First-principles data

* hydroxylated m-HfO2(-111) (2.3 terminal OH/nm², 2.3 bridging OH/nm²), (dimethylamino)trimethylsilane adsorbed, A = 1.31 nm² per cell: r2SCAN+rVV10 minimum N(molecule)–Hf(surface) distance 2.52 Å, largest Si-N bond stretch on adsorption 6 %, adsorbate net charge from Bader analysis 0.07 e
* Y2Ni2Ga [Immm], r2SCAN-relaxed structure, a < b < c: r2SCAN + spin-orbit coupling + Boltzmann transport with a constant mean free path (remark: the same calculation in r2SCAN missed its lab check; a component's sign depends on the scattering that is assumed; so anisotropic that a polycrystal's value can lie far from the mean) 295 K ordinary Hall coeff. (low field, B along a, − for electrons, + for holes) 0.237 ×10⁻¹⁰ m³/C, initial slope dρ_H/dB of the ordinary Hall resistivity for B ∥ b at 295 K (negative if electron-like) 3.54 ×10⁻¹⁰ m³/C, ordinary weak-field Hall coefficient at 295 K with the field along the c axis (negative for electron-like carriers) 4.71 ×10⁻¹⁰ m³/C, ordinary RH at 295 K (low-field limit, directional average, negative if electron-like) 2.83 ×10⁻¹⁰ m³/C
* gas-phase reaction YMeCl2 → YCl2 + Me: PBE0-D3(BJ) d_reactant(Y-C), leaving ligand 2.310 Å, overall Wiberg-Mayer bond order between the leaving ligand and the rest of the complex 0.81, reciprocal of the compliance constant of the bond that breaks 155 N/m, sum of Bader atomic charges over the leaving ligand in the reactant -0.64 e, non-ZPE-corrected dissociation energy to fragments in their unrelaxed geometries 326 kJ/mol
* CuAl2 (copper dialuminide) [I4/mcm], Ru diffusing by the vacancy mechanism, substituting for Al, as a complex with a vacant Al site: RPBE on r2SCAN geometries (remark: not checked against measurements; a lower resting form in this method isn't counted; an upper bound; activation energies built on it missed their lab check) migration barrier in all three dimensions 0.85 eV, peak energy of the highest impurity–vacancy exchange step, measured from the most strongly bound impurity–vacancy pair 0.85 eV
* WSi2 (tungsten disilicide) [I4/mmm], freestanding 0.78-nm-thick (001)-oriented thin film, 6 atomic layers, Si termination top and bottom, bulk-truncated d12(Si–W) = 1.29 Å: PBEsol on rescaled r2SCAN geometries DOS at EF 0.737 states/(eV atom)
* surface-fluorinated β-Ga2O3(010), 11.6 F nm⁻², ligand transfer F* + NbCl5 → Cl* + NbFCl4, which hands Cl to a top Ga atom (originally bonded to 3 F and 2 O), surface area of 1.37 nm² per cell: RPBE//r2SCAN+rVV10 (remark: r2SCAN+rVV10 missed its lab check on barriers; a higher saddle may lie on the way; a lower path may exist; the surface is metastable, as it has a lower form) forward activation barrier starting from the adsorbed reactant 0.57 eV, transition-state energy relative to the separated reactants 0.36 eV, energy barrier of the back reaction from the adsorbed products -0.01 eV
* Zn-Hf co-doped wurtzite GaN with 16.7% Zn and 16.7% Hf on the cation sites, (0001) film, biaxial strain ε = -2%, one quasi-random cation arrangement in a Ga32Zn8Hf8N48 cell: r2SCAN+rVV10 (remark: not checked against measurements) unit-cell parameter a 3.193 Å, c-axis lattice parameter 5.300 Å
* the reaction CH2C(O)NC* → CHC(O)NC* + H* on Ru(10-15): rev-vdW-DF2 (remark: not checked against measurements) reaction energy with each species adsorbed separately 0.21 eV
* ferroelectric Pca2_1 Hf0.5Zr0.5O2(001) film sandwiched between Cu(110) electrodes under short-circuit conditions, 8 cation layers thick, ordered alloy, fcc Cu strained to match the film, abrupt interfaces, single domain, polarization relative to cubic fluorite: RPBE on r2SCAN+rVV10 geometries (remark: the same calculation in HSE06 missed its lab check) n-type SBH (polarization away from the interface) 1.72 eV, Φn (P pointing toward the interface) 1.83 eV, hole barrier height for polarization directed away from the interface 2.43 eV, Schottky barrier for holes ΦBp (P toward the contact) 2.31 eV
* gas-phase reaction MnCp(CO)2(NMe3) → MnCp(CO)2 + NMe3: ωB97M(2)//PBE0-D3(BJ) (remark: this method missed its lab check; far from the other functionals; a ground state's spin is unsure) BDE at 298 K 207.3 kJ/mol
* gas-phase reaction B(OH)3 → B(OH)2 + OH: a collision-limit estimate on ωB97M-V//PBE0-D3(BJ) (remark: not checked against measurements) log10 of an upper bound on the high-pressure rate constant in s⁻¹ at 200 °C -49.4, log10 of an upper bound on the high-pressure rate constant in s⁻¹ at 300 °C -37.5, log10 of an upper bound on the high-pressure rate constant in s⁻¹ at 400 °C -29.2
* Hf6CoBi2 [P-62m], r2SCAN-relaxed structure: HSE06 + Boltzmann transport with a constant relaxation time (remark: the same calculation in r2SCAN missed its lab check on Hall coefficients for a constant mean free path; so anisotropic that a polycrystal's value can lie far from the mean) 295 K ordinary Hall coeff. (low field, B along a, − for electrons, + for holes) -2.21 ×10⁻¹⁰ m³/C, ordinary weak-field Hall coefficient at 295 K with the field along the c axis (negative for electron-like carriers) 44.4 ×10⁻¹⁰ m³/C, ordinary RH at 295 K (low-field limit, directional average, negative if electron-like) 13.3 ×10⁻¹⁰ m³/C
* reaction TiI* → Ti* + I* on Si-terminated C54-TiSi2(111) precovered with 8.8 Si per nm², in-plane cell area 1.36 nm²: harmonic transition-state theory on r2SCAN+rVV10//rev-vdW-DF2 (remark: the same calculation in rev-vdW-DF2 missed its lab check on clean surfaces' barriers; no saddle was found on the path) 200 °C forward rate constant, log10(k/s⁻¹) 3.0, 300 °C forward rate constant, log10(k/s⁻¹) 4.8, 400 °C forward rate constant, log10(k/s⁻¹) 6.1, 300 °C reverse rate constant per site at unit coverages, log10(k/s⁻¹) 11.2
* alpha-arsenic telluride [C2/m], substitutional F impurity at the Te site, Wyckoff position 4i, 3-fold coordinated by As, average bond length 2.82 Å: HSE06 (remark: this method missed its lab check) max. stable charge state q 1 e, lowest stable charge state -1 e
* gaseous AuMe(thf), thf: tetrahydrofuran: PBE0-D3(BJ) molecular dipole 4.85 D, highest occupied molecular orbital (HOMO) energy -6.34 eV, calculated HOMO-LUMO energy gap 5.95 eV, zero-point vibrational energy 407.2 kJ/mol, standard entropy S° at 298 K 410 J/(mol K), harmonic frequency of the strongest IR band 3039 1/cm
* HfZrO4 (HZO) [Pc], O-site vacancy, polar orthorhombic phase, Hf and Zr in alternate (001) planes, charge -1, spin 1/2, on the O site with 2 Hf and 2 Zr at a mean 2.19 Å, about C1 symmetry, nucleus: Zr with 6 O at 2.10 to 2.42 Å, with the most spin: r2SCAN on HSE06 geometries (remark: hardly checked against measurements for such a metal; the orbital term is left out, and may be large; the isotropic part lacks core polarization; in a test radical the isotropic part was over 25% off the all-electron value) b(⁹¹Zr) (axial hf coupling, A∥ = a + 2b) 6.64 MHz
* polar orthorhombic (Pca21) ZrO2 with Ca on 3.12% of the cation sites, compensating vacancies on 1.56% of the O sites and uncompensated vacancies on 3.12% of the O sites, stress-free, one quasi-random Zr31CaO61 cell, single domain, axis 1 the long one and 3 along the polarization as counted from fluorite: HSE06 (remark: not checked against measurements) piezo coefficient d33 -2.2 pm/V, piezo coefficient d31 -2.1 pm/V, piezo coefficient d32 -2.4 pm/V, piezo coefficient d15 -2.6 pm/V, piezo coefficient d24 7.7 pm/V, effective piezoelectric coefficient d33,f of a clamped film along c -3.65 pm/V
* gas-phase ion-pair dissociation e⁻ + MoFCl4 → MoCl4⁺ + F⁻ + e⁻: B2GP-PLYP-D3(BJ)//ωB97X-D3(BJ) (remark: not checked against measurements) 0 K thermochemical threshold energy 8.63 eV
* RhAl (rhodium aluminide) [Pm-3m], freestanding 0.63-nm-thick (110)-oriented thin film, 3 atomic planes, ordered array of 8 O adatoms per nm² on the upper surface, at 300 K, current flow in the [001] direction: r²SCAN (remark: not checked against measurements) ballistic conductance per unit width 5.48 G₀/nm, ballistic conductance per unit area 0.673 ×10¹⁵ S/m², bulk-normalized ballistic conductance per area 1.43, CRTA conductivity divided by the bulk value at identical τ 0.957, G_bal/G_bal,clean along the same crystal direction 0.811
* the aqueous oxidation of the Si-Si bond of SiH2(SiH3)-SiH3 (a cluster model of silicon) by H2O2 with H3O⁺, 3 further explicit waters, etchant at 1 mol/L, its parts already together, one-step oxidation: ωB97M-V/C-PCM//B3LYP-D4 (remark: this method missed its lab check; probably too high, as this functional overestimates saddles with a long O-O bond) Gibbs energy of the transition state relative to the separated reactants (2 Si-O bonds form, Si-Si breaks, O-O breaks and 2 H transfers, 25 °C) 135.4 kJ/mol
* step from cyclo[CCCH2CH2CCCH2CH2]* and O* (initial state) to cyclo[CCCH2CH2CCCH2CH]* and OH* (final state) on the Ir(211) facet: RPBE//rev-vdW-DF2 (remark: not checked against measurements) reaction energy with each species adsorbed separately -0.11 eV
* β-silicon nitride [P63/m], Si self-interstitial, charge -3, spin 1/2, about C3h symmetry, nucleus: N with 3 Si at 1.70 to 1.81 Å, 3.01 Å from the atom with the most spin, mean of 6 alike: DD-PBE0 on HSE06 geometries ¹⁴N Fermi contact hyperfine constant 4.08 MHz, axial part b of the ¹⁴N hyperfine interaction (A∥ = a_iso + 2b) 1.61 MHz, ¹⁴N quadrupole coupling constant e²qQ/h -2.40 MHz, ∫(ρ↑ − ρ↓) dV over the atom's Voronoi cell 0.034 electrons
* the gas-phase dissociative electron attachment e⁻ + GaMe2(tBu) → GaMe(tBu)⁻ + CH3: r2SCAN-D4//ωB97X-D3(BJ) (remark: not checked against measurements) 0 K thermochemical threshold energy 1.89 eV
* the gas-phase reaction GeMe3(NSi2H6) → GeMe3 + NSi2H6, NSi2H6: disilylamido: ωB97M-V//PBE0-D3(BJ) (remark: not checked against measurements) BDE at 298 K 406.5 kJ/mol, free energy change ΔG for the reaction at 298 K, 1 bar 348 kJ/mol, free energy change ΔG for the reaction at 500 K, 1 bar 309 kJ/mol, free energy change ΔG for the reaction at 700 K, 1 bar 271 kJ/mol